[DFT-PBEsol] Pb2MgS3 (space group P-3m1) (remark: without LO-TO splitting): highest zone-center phonon frequency = 279 cm-1
[MACE-MPA-0 (machine-learned potential)] HfTaC2 (space group P4/mmm), 1:1 superlattice: formation energy = -0.87 eV/atom